Simulation summary

According to DFT-PBEsol, ScTaO2 in R3m (on the lattice of ScTaN2) has a ρλ perpendicular to the c-axis of 13.58 10⁻¹⁶ Ω m² and a ρ0λ along c of 14.36 10⁻¹⁶ Ω m².
According to HSE12, TaNb2Cr2Mo in Cmmm (+2.4% biaxial strain in the (010) plane) has a volume per atom of 16 Å^3/atom.